Q: What does transition-state theory on HSE06-D3(BJ)//r²SCAN+rVV10 give for HfCl4 adsorbed on a full inhibitor layer of aniline (bound by aniline → C6H6N* + H*; 1.4 per nm²) on dried amorphous SiO2 with 1.4 × 10¹⁴ free OH/cm² and strained, exposed surface Si (at a gas pressure of 10 Pa, in a 1.45 nm² simulation cell) (remark: not checked against measurements; one patch of a glass that a learned potential made; the slab has a lower form; with estimated vibrations)?
A: The log10 of the equilibrium site occupancy (fraction of sites) by the intact molecule at 250 °C, neglecting reactions is -1.2.